{"compound": "thermal (plasma-free) ALD of Ni on Ni(111), NiCl2 + H2 chemistry", "system": "doses: 10 Pa for 2 s then 100 Pa for 10 s, with 5 s purges", "method": "a mean-field microkinetic model on r2SCAN+rVV10//rev-vdW-DF2 (worse than guessing on published processes)", "remark": "this model missed its lab check; growth may be false or begin too cold, as the functionals may put it too far downhill", "lower limit of the ALD temperature window (scanned from 50 to 400 °C) [°C]": 200, "ALD window upper limit (scan range 50–400 °C) [°C]": 400}
{"compound": "hydroxylated monoclinic HfO2(-111), with 2.3 terminal OH and 2.3 bridging OH per nm²", "system": "band of the rock of CH3 bonded to Si (the highest in wavenumber of 3 such; 3 modes per cell) at the reacting site after the step O-H* + SiMe3Cl → O-SiMe3* + HCl, 1.3 nm² cell", "method": "r2SCAN+rVV10", "remark": "the product may have lower forms", "contrib. of named motion to band [%]": 80}